{"compound": "ordered Hf₀.₅Ti₀.₅As", "space_group": "No. 187", "method": "r2SCAN", "atomic volume [Å^3/atom]": 18.5}
{"compound": "La14InSn", "space_group": "P4/mmm", "method": "r2SCAN", "atomic volume [Å^3/atom]": 35.0}
{"compound": "Sc7PS5", "space_group": "Cmcm", "method": "r2SCAN", "atomic volume [Å^3/atom]": 18.2}
{"compound": "Sr₂AmTaO₆", "space_group": "No. 14", "method": "r2SCAN", "atomic volume [Å^3/atom]": 14.6}